Calculated properties

r2SCAN gives K3RbI4 (No. 65) (lattice parameters set to RbTl3I4 values) a shear modulus (Hill average) of 6.48 GPa, a Young's modulus (Hill average) of 16.66 GPa, a Poisson's ratio (Hill average) of 0.286, a longitudinal speed of sound in a polycrystal of 2.582 km/s and a transverse speed of sound in a polycrystal of 1.414 km/s. MACE-MPA-0 (machine-learned potential) predicts that Bi3Cd4Cs (No. 123) has a shear modulus (Hill average) of 2.18 GPa, a Young's modulus (Hill average) of 6.21 GPa, an elastic constant C11 of 21.39 GPa, an elastic constant C12 of 8.80 GPa, an elastic constant C13 of 13.31 GPa and an elastic constant C33 of 15.37 GPa. PET-MAD-S 1.6 (machine-learned potential) predicts that WCaS4 (No. 13) has a shear modulus (Hill average) of 24.09 GPa, a Young's modulus (Hill average) of 62.61 GPa, a Poisson's ratio (Hill average) of 0.299, a longitudinal speed of sound in a polycrystal of 4.368 km/s, a transverse speed of sound in a polycrystal of 2.337 km/s and an elastic Debye temperature of 276.9 K. r2SCAN predicts that UAs (No. 194) (starting prototype: wurtzite) (remark: doubtful) has a shear modulus (Hill average) of 15.98 GPa, a Young's modulus (Hill average) of 43.94 GPa and a Poisson's ratio (Hill average) of 0.375. MACE-MPA-0 (machine-learned potential) gives SnCdCu2SeTe3 (No. 39) a shear modulus (Hill average) of 15.36 GPa, a Young's modulus (Hill average) of 41.09 GPa, a highest zone-centre vibration of the computed cell of 189.9 cm⁻¹, an energy relative to the Cm order of 3.974 meV/atom, a Poisson's ratio (Hill average) of 0.338 and a longitudinal speed of sound in a polycrystal of 3.312 km/s. PET-OMAD-S (machine-learned potential) gives AgTa5 (No. 12) a shear modulus (Hill average) of 48.55 GPa, a Young's modulus (Hill average) of 133.8 GPa, a Poisson's ratio (Hill average) of 0.378, a longitudinal speed of sound in a polycrystal of 3.935 km/s, a transverse speed of sound in a polycrystal of 1.744 km/s and an elastic Debye temperature of 225.5 K. PET-MAD-S 1.6 (machine-learned potential) gives IrSb (No. 216) a shear modulus (Hill average) of 9.38 GPa, a Young's modulus (Hill average) of 27.38 GPa, an energy relative to the P63/mmc structure of 428.3 meV/atom, a Poisson's ratio (Hill average) of 0.459, a longitudinal speed of sound in a polycrystal of 3.492 km/s and a transverse speed of sound in a polycrystal of 0.961 km/s. PET-MAD-S 1.6 (machine-learned potential) gives BaCaBiF (P4/nmm) a shear modulus (Hill average) of 18.56 GPa, a Young's modulus (Hill average) of 46.86 GPa, an elastic constant C11 of 60.10 GPa, an elastic constant C12 of 16.30 GPa, an elastic constant C13 of 23.98 GPa and an elastic constant C33 of 47.19 GPa.